Computed values

transition-state theory on rev-vdW-DF2//r²SCAN+rVV10 predicts that the ligand transfer F* + HBr → Br* + HF, which hands Br to a top Zr atom (originally bonded to 6 F) on (100) crystal plane of beta-phase ZrF₄, as a surface (1.54 nm² supercell) (remark: r2SCAN+rVV10 missed its lab check on barriers; a barrierless path may exist; the products lie above the transition state) has a log10 of the rate of crossing the barrier in s⁻¹ (from the gas at 1 Torr, per free site, 150 °C) of 1.1, a log10 of the rate of crossing the barrier in s⁻¹ (from the gas at 1 Torr, per free site, 250 °C) of 1.3, a log10 of the rate of crossing the barrier in s⁻¹ (from the gas at 1 Torr, per free site, 350 °C) of 1.4, a log10 of the rate constant of crossing the barrier in s⁻¹ (from the adsorbed state, 150 °C) of 6.9, a log10 of the rate constant of crossing the barrier in s⁻¹ (from the adsorbed state, 250 °C) of 8.0 and a log10 of the rate constant of crossing the barrier in s⁻¹ (from the adsorbed state, 350 °C) of 8.7. PBEsol ΔSCF on r²SCAN+rVV10 geometries predicts that a C atom (in C9H21O3Ti; bonded to H, O and 2 C; one of 3 alike) of the adsorbed product of the step O-SiMe3* + Ti(OiPr)4 → O-Ti(OiPr)3* + SiMe3(OiPr) (earlier: SiMe3(NMe2) binds at O-H and loses NMe2 as HNMe2) on hydroxylated α-cristobalite SiO₂(101) (single silanols, 4.9 OH/nm²) (at a coverage of 0.61/nm²) (remark: its lab check passed, but had no case like this; the product may have lower forms) has a core-level C 1s binding energy (from the vacuum level of the adsorbate-free surface, calibrated to one measured line) of 292.14 eV. r²SCAN predicts that a Zn atom (bonded to 3 O and 1 H; to 4 O without the defect; 1.78 Å from the defect) at an O vacancy holding one H (charge -1; as H on metal; the missing O was bonded to 4 Zn; nearest metals Zn at 1.9 Å, Zn at 1.9 Å, Zn at 2.0 Å, Zn at 2.5 Å and In at 3.0 Å) in In-Zn-O in the amorphous phase (In:Zn at. ratio 1:5) (remark: such values missed their lab check; a learned potential made the glass; it may ionize in a larger cell; metals trap two of the electrons, and in HSE06 such forms are almost never as stable as charge +1) has a quadrupole coupling C_Q of ⁶⁷Zn of 23.0 MHz and a field-gradient asymmetry η of 0.24. r²SCAN+rVV10 gives an N atom (in C6H18N3Ti; bonded to 2 C and Ti, and to Ge of the surface) of the adsorbed product of the step Ti(NMe2)4 → Ti(NMe2)3* + NMe2* on clean Ge(100)-p(2×2) surface with asymmetric dimers (at a coverage of 0.78/nm²) (remark: the product may have lower forms) a bond length N-C of 1.47 Å, a bond length N-Ti of 2.14 Å, a bond length N-Ge (to the surface) of 2.02 Å and a height above the adsorbate-free surface's top heavy atom of 1.2 Å. r²SCAN+rVV10 predicts that the reaction Se-Se + HCl → Se-Cl + H-Se of one molecule with one Se-Se bond in amorphous GeSe2 (at one 2.34 Å bond picked for a low transition state and for a low product, with the attacked Se bonded to 1 Se and 1 Ge, and the leaving Se to 1 Se and 1 Ge at an angle of 101° to the bond, in the product) (remark: a learned potential made the glass; the attacked bond doesn't fully break) has a Bader charge of the attacked Se of 0.01 e, a Bader charge of the leaving Se of -0.12 e, a Bader charge of the molecule's Cl of -0.44 e and a Bader charge of the transferred H of -0.02 e. r²SCAN predicts that an In atom (bonded to 5 O; 2.89 Å from the defect) at an O vacancy (charge 0; the missing O was bonded to 2 In and 1 Ga; nearest metals Ga at 1.6 Å, In at 1.7 Å, In at 2.7 Å, In at 2.9 Å and Ga at 3.4 Å) in In-Ga-O in the amorphous phase (In:Ga at. ratio 1:2) (remark: not checked against measurements; a learned potential made the glass; with the core hole its sign may differ) has an initial-state In 1s binding-energy shift (relative to its element's mean in the defect-free film) of 0.37 eV and an initial-state In 1s binding-energy shift (relative to the same atom without the defect) of 0.22 eV. RPBE on rescaled r²SCAN geometries gives a free-standing 0.71 nm thick (001) film of TiSi2 [Cmcm] (4 atomic layers, 300 K, current along [1-10]) (remark: not checked against measurements) a ballistic conductance per width (Fermi level shifted by -0.2 eV) of 5.04 G₀/nm, a ballistic conductance per width (Fermi level shifted by -0.1 eV) of 5.30 G₀/nm, a ballistic conductance per width (Fermi level shifted by +0.1 eV) of 4.01 G₀/nm and a ballistic conductance per width (Fermi level shifted by +0.2 eV) of 2.94 G₀/nm. HSE06 on r²SCAN geometries gives a Ga atom (with a share of the trapped electrons; neighbours O at 1.87, 1.89 and 1.92 Å; nearest metal Ga at 2.46 Å; 1.53 Å from the defect) at an O vacancy (charge 0; the missing O was bonded to 3 Ga; nearest metals Ga at 1.4 Å, Ga at 1.5 Å, Ga at 2.8 Å, Ga at 3.2 Å and Ga at 3.3 Å) in amorphous-phase Ga₂O₃ (remark: such values missed their lab check; a learned potential made the glass) a quadrupole coupling C_Q of ⁷¹Ga of 16.0 MHz and a field-gradient asymmetry η of 0.72. harmonic transition-state theory on RPBE//rev-vdW-DF2 predicts that the reaction Rh(acac)(cod)* → Rh(CH3C(O)CHC(CH2)O)(cod)* + H* on Rh(111) precovered with 5.7 CO per nm² (1.57 nm² cell, acac: acetylacetonate, cod: 1,5-cyclooctadiene) (remark: may be too fast, as any rise to the separated fragments isn't counted; the reactant is unbound in this method, so this means little) has a log10 of the forward rate constant in s⁻¹ (200 °C) of 7.8, a log10 of the forward rate constant in s⁻¹ (300 °C) of 8.8 and a log10 of the forward rate constant in s⁻¹ (400 °C) of 9.4. HSE06 predicts that substitutional C on an O site with added F near the amorphous HfO₂/amorphous InGaZnO₄ interface (6.1 Å from interface 1 on the amorphous InGaZnO₄ side) (remark: one site in one model) has a net spin moment (charge state +4) of 1 μB and a largest Hirshfeld spin of one atom, on C (charge state +4) of 0.50 μB. detailed balance with unit sticking on r²SCAN+rVV10//rev-vdW-DF2 predicts that Al(EtCp) adsorbed on Al/Ru-terminated RuAl(110) (remark: the same calculation in rev-vdW-DF2 missed its lab check on binding energies; the slab's lower magnetic state isn't used) has a log10 of the desorption rate constant in s⁻¹ (200 °C) of -21.3, a log10 of the desorption rate constant in s⁻¹ (300 °C) of -14.4 and a log10 of the desorption rate constant in s⁻¹ (400 °C) of -9.7. RPBE on rescaled rev-vdW-DF2 geometries gives Co/Si-terminated CoSi₂(110) with one outermost Co atom replaced by Zr (Zr moves off-site on relaxation) (remark: the same calculation in rev-vdW-DF2 missed its lab check on pure metals) a substitution energy (Zr taken from solid Zr, Co returned to ferromagnetic solid Co) of 0.11 eV and a segregation energy (from the like site 3.8 Å deep, negative if this site is favored) of -1.87 eV. r²SCAN predicts that the (Al_Si–Cᵢ) defect complex in 4H-silicon carbide (4H phase, q = +3, Si lattice site with 4 Si–C distances of 1.88–1.89 Å) (remark: such values missed their lab check; the frozen core may make Si's shifts 10 to 20% too large) has an initial-state Si 2p binding-energy shift from the perfect crystal (mean over 2 atoms 3.0 Å from the defect's centre) of 1.50 eV, an initial-state Si 2p binding-energy shift from the perfect crystal (one atom 3.1 Å from the defect's centre) of 2.15 eV, an initial-state Si 2p binding-energy shift from the perfect crystal (mean over 2 atoms 3.2 Å from the defect's centre) of 1.56 eV, an initial-state Si 2p binding-energy shift from the perfect crystal (mean over 2 atoms 3.3 Å from the defect's centre, the lower in value of 2 sorts there) of 1.10 eV and an initial-state Si 2p binding-energy shift from the perfect crystal (one atom 3.3 Å from the defect's centre, the higher in value of 2 sorts there) of 1.59 eV. r²SCAN molecular dynamics predicts that one impact of a neutral 25 eV Kr atom on Cl:Si₀.₅Ge₀.₅(100)-2×1 with one terminal Cl on each of the two atoms of every dimer (normal incidence aimed 0.53 Å from Cl and 1.22 Å from Ge, the first 2.0 Å above the top and the second at the top, slab at 0 K, host's highest atom as depth zero with negative values above it) (remark: one trajectory, not a mean) has a depth of the projectile (at 61.5 fs) of -2.75 Å, a depth of the projectile (at 82.9 fs) of -2.59 Å, a depth of the projectile (at 187 fs) of -2.51 Å, a depth of the projectile (at 313 fs) of -2.99 Å, a depth of the projectile (at 397 fs) of -3.82 Å and a depth of the projectile (at 523 fs) of -5.70 Å. r²SCAN+rVV10 predicts that Mo(CO)₆ on the bare tantalum (110) surface (molecular adsorption, coverage 0.81 nm⁻²) has a shortest bond from adsorbate Mo to surface Ta of 2.76 Å, a shortest bond from adsorbate C to surface Ta of 2.10 Å, a shortest bond from adsorbate O to surface Ta of 2.23 Å, a largest change in Mo-C bond length on adsorption of 0.279 Å and a largest change in C-O bond length on adsorption of 0.252 Å. r²SCAN+rVV10//rev-vdW-DF2 gives the reaction Al(acac)I* → AlI* + acac* on Al/Cu-terminated η2-CuAl(001) (axes b < c < a) (acac: acetylacetonate) (remark: the same calculation in rev-vdW-DF2 missed its lab check) an activation barrier from the adsorbed reactant of 1.83 eV. CCSD(T)//ωB97X-D3(BJ) gives the gas-phase dissociative electron attachment e⁻ + GeCl3(OEt) → GeCl2(OEt)⁻ + Cl (remark: not checked against measurements) a thermochemical threshold energy at 0 K of 0.42 eV. PBE0-D3(BJ)/SMD//B3LYP-D4 predicts that aqueous-phase Ge-O bond scission by H₃PO₄ in the SiGe oxide model cluster Ge(OH)F₂-OSiH₃ (3 additional explicit H₂O, etchant at 1 mol L⁻¹, associative reaction path) (remark: this method missed its lab check) has a Gibbs energy of the reactant complex relative to the separated reactants (25 °C) of 9.5 kJ/mol, a Gibbs energy of the first transition state relative to the separated reactants (Ge-O forms and H transfer, 25 °C) of 12.9 kJ/mol, a Gibbs energy of the first intermediate relative to the separated reactants (adduct, 25 °C) of -7.5 kJ/mol, a Gibbs energy of the second transition state relative to the separated reactants (Ge-O forms, 25 °C) of 5.1 kJ/mol, a Gibbs energy of the second intermediate relative to the separated reactants (adduct, 25 °C) of -12.9 kJ/mol and a Gibbs energy of the third intermediate relative to the separated reactants (adduct, 25 °C) of -4.6 kJ/mol. HSE06 gives H_i in the interfacial region of Si₃N₄ on Si(111) (depth of 0.8 Å in amorphous Si₃N₄ from interface 2, 1 N neighbor(s) in charge state +1, 1 Si neighbor(s) in charge state -1) (remark: one site in one model) a net spin moment (charge state -1) of 0.00 μB, a length of the H atom's shortest bond, to Si (charge state -1) of 1.522 Å and an intrinsic atomic orbital (IAO) charge of the H atom (charge state -1) of -0.20 e. TASK on r²SCAN geometries gives beta-Ga₂O₃ (C2/m) containing 1.6×10²¹ phosphorus atoms per cubic centimeter in place of 4.17% of its gallium atoms (neutral dopant in a periodic supercell, site coordinated by 4 O, undoped r2SCAN lattice parameters, Cs site symmetry, without SOC) (remark: not checked against measurements; another form is close in energy, and other methods may prefer it) a shift of the valence band edge on doping (aligned at the host's cores) of 0.019 eV, a spectral weight kept by the valence band edge of 77 % and a share of the valence band edge on P of 0.2 %. optB88-vdW//rev-vdW-DF2 gives HCOOH* dissociating to COOH* + H* on Ru(0001) at 1.3 chd/nm² (1.59 nm² cell, chd: 1,3-cyclohexadiene) (remark: not checked against measurements; the search may have missed a lower arrangement of the layer) a reaction energy (each species adsorbed separately) of -0.71 eV. LDA gives polar orthorhombic (Pca21) ZrO₂ with Ho on 12.5% of the cation sites and compensating vacancies on 3.12% of the O sites (zero external stress, one Zr₂₈Ho₄O₆₂ SQS supercell, one domain, index 1 for the long axis and 3 for the polar axis, pointing along P relative to fluorite) (remark: not checked against measurements; a more distorted form of the stress-free polar phase is lower) an elastic constant C44 of 68 GPa, an elastic constant C55 of 69 GPa and an elastic constant C66 of 101 GPa. harmonic transition-state theory on r²SCAN+rVV10//rev-vdW-DF2 predicts that N(CH₃)₂* dissociation to CH₃NCH₂* + H* over Si-precovered, Si-terminated Mo₃Si(110) (11.8 adatoms/nm²) (supercell area of 1.35 nm²) (remark: the same calculation in rev-vdW-DF2 missed its lab check on clean surfaces' barriers; the surface itself rearranges; the barrier may be too low, as DFT didn't follow the whole path) has a log10 of the forward rate constant in s⁻¹ (200 °C) of -3.3, a log10 of the forward rate constant in s⁻¹ (300 °C) of -0.5, a log10 of the forward rate constant in s⁻¹ (400 °C) of 1.4 and a log10 of the backward rate constant in s⁻¹ (300 °C, per site at unit coverages) of -1.0. G0W0@ωB97X-D3(BJ)//ωB97X-D3(BJ) gives gaseous Ti(SH) (name: (sulfanyl)titanium) (remark: not checked against measurements) a binding energy of occupied level 1 (counted from the highest, with levels of like energy grouped) of 6.8 eV, a binding energy of occupied level 2 (counted from the highest, with levels of like energy grouped) of 7.7 eV, a binding energy of occupied level 3 (counted from the highest, with levels of like energy grouped) of 7.7 eV, a binding energy of occupied level 4 (counted from the highest, with levels of like energy grouped) of 9.0 eV, a binding energy of occupied level 5 (counted from the highest, with levels of like energy grouped) of 9.2 eV and a binding energy of occupied level 6 (counted from the highest, with levels of like energy grouped) of 9.8 eV.